First-principles data

| crystal | space group | theory | average DOS within approximately ±0.2 eV of the Fermi level [states/eV per atom] | average Fermi velocity [10⁵ m/s] |
|---|---|---|---|---|
| BaZn2Ni | R3m | HSEsol | 0.547 | 5.352 |